DFT-r2SCAN gives Pt5NiMg6 (Cmmm, no. 65) a Ni 3d PDOS at EF (states/eV/Ni atom) of 0.31 and a Pt 5d PDOS at EF (states/eV/Pt atom) of 0.10.
DFT-r2SCAN gives Zn2La (Fd-3m, no. 227) a La 5d PDOS at EF (states/eV/La atom) of 0.73, a La 4f PDOS at EF (states/eV/La atom) of 0.10 and a Zn 3d PDOS at EF (states/eV/Zn atom) of 0.008.